Task: estimate the DFT-PBE result for Li4CaBi2 (space group R-3m).
Answer: net magnetic moment 0.0 μB/atom

Task: estimate the DFT-HSE06 result for SnPbBa2O6 (space group Fm-3m, #225).
Answer: calculated band gap 0.9 eV